Calculated properties

Formula & Symmetry & Case & Theory & Density of states within about 0.4 eV of the Fermi energy [states/eV per atom] \\
\hline
TiCo2B4 & Immm & neutral Co vacancy, 35-atom cell & MS-B86bl & 0.402 \\